Formula  Space group  Method  Remark  Result
trigonal VTi₂SiC₄  P3m1  HSE06  -  mean density of states in a window of roughly ±0.2 eV centred on E_F 0.198 states/eV per atom; shear modulus (VRH average) 72.11 GPa; Hill-averaged Young's modulus 193.2 GPa; elastic stiffness c11 335.6 GPa; elastic stiffness c12 140.3 GPa; elastic stiffness c13 128.9 GPa
cubic RuRhCdSn  F-43m  GGA-PBEsol  without LO-TO splitting  highest optical phonon frequency at Γ 197 cm^-1